Simulation summary

Compound  Space group  Case  Theory  Result
MoNbTi  P3m1  point defect Mn_Mo, 1 of 9 replaced  HSE06  density of states within about 0.4 eV of the Fermi level 0.817 states/eV per atom
HgCd4S3Se2  Imm2  -  TM  calculated band gap 0.60 eV